Calculated properties

Si at the coincidence interface of Cu(111) with N-terminated WC-type TaN(0001) (one solute atom per 0.66 nm², matched at 4:3 surface cells, rotated by 30°, TaN strained by -0.6% and -0.6%) was studied in DFT-r2SCAN (remark: not checked against measurements; an idealized interface, with no sites tried inside the TaN; the fracture surfaces are metastable), where its fracture-surface segregation energy of a solute from a substitutional site in bulk Cu to the TaN fracture surface, negative if bound equals -1.33 eV.
Within DFT-r2SCAN, Au at the Σ5 (210)[001] symmetric tilt grain boundary in fcc Cu (one solute atom per 0.86 nm²) (remark: not checked against measurements) is found to have an E(solute at its most stable site on either fracture surface) − E(solute on a substitutional site in bulk Cu) of -0.69 eV.
Within DFT-r2SCAN, Mn at the coincidence interface of Cu(111) with W(110) (one solute atom per 1.11 nm², matched at 10:8 surface cells, rotated by 5.3°, W strained by -0.3% and -2.3%) (remark: not checked against measurements; an idealized interface, with no sites tried inside the W; the conductor would break within itself first) is found to have a ΔE$_{seg}$ (free surface) for a solute moving from a bulk Cu substitutional site onto the Cu fracture surface, negative if bound of -0.13 eV.
Bi at the coincidence interface of Cu(111) with two sheets of graphene (one solute atom per 0.66 nm², matched at 12:13 surface cells, rotated by 16.1°, graphene strained by -1.5% and -1.5%) was studied in r2SCAN+rVV10 (remark: not checked against measurements; an idealized interface, with no sites tried inside the graphene), where its free-surface segregation energy from a substitutional site in bulk Cu (negative if bound) (solute on the graphene fracture surface) equals 0.50 eV.
Within DFT-r2SCAN, the Ti atom at the Cu/Ta$_{2}$N coincidence interface with Cu(111) parallel to Ta-terminated trigonal Ta$_{2}$N(0001) (solute coverage 1 atom per 0.72 nm², 13:9 coincidence cell, 13.9° rotation, Ta$_{2}$N strained -1.2% and -1.2%) (remark: not checked against measurements; an idealized interface, with no sites tried inside the Ta2N; the conductor would break within itself first) is found to have a fracture-surface segregation energy of a solute from a substitutional site in bulk Cu to the Ta$_{2}$N fracture surface, negative if bound of -0.18 eV.
interfacial Ta in the Cu(111)/N-TiN(111) coincidence interface (N-terminated TiN) (solute coverage 1 atom per 0.66 nm², 4:3 coincidence cell, 30° rotation, TiN strained -2.4% and -2.4%) was studied in DFT-r2SCAN (remark: not checked against measurements; an idealized interface, with no sites tried inside the TiN; the two sides sheared, so it depends on the coverage), where its fracture-surface segregation energy of a solute from a substitutional site in bulk Cu to the TiN fracture surface, negative if bound equals -3.43 eV.
Ti at the coincidence interface of Cu(111) with bcc Ta(110) (one solute atom per 0.78 nm², matched at 14:10 surface cells, rotated by 10.2°, Ta strained by 3.1% and -2.7%) was studied in DFT-r2SCAN (remark: not checked against measurements; an idealized interface, with no sites tried inside the Ta; the conductor would break within itself first), where its surface segregation energy of the solute at the Ta fracture surface relative to a substitutional site in bulk Cu (negative = favorable) equals 0.33 eV.
Mn-segregated Cu(111)/3C-SiC($\bar{1}$$\bar{1}$$\bar{1}$) coincidence interface, C-terminated (solute coverage 1 atom per 0.72 nm², 13:9 coincidence cell, 13.9° rotation, SiC strained -1.4% and -1.4%) was studied in DFT-r2SCAN (remark: not checked against measurements; an idealized interface, with no sites tried inside the SiC), where its ΔE$_{seg}$ (free surface) for a solute moving from a bulk Cu substitutional site onto the Cu fracture surface, negative if bound equals -0.12 eV.